1. F6PdZn (space group R-3): r2SCAN static relative permittivity 6.3
2. Ag2BaF8 (space group I-4): r2SCAN static relative permittivity 6.4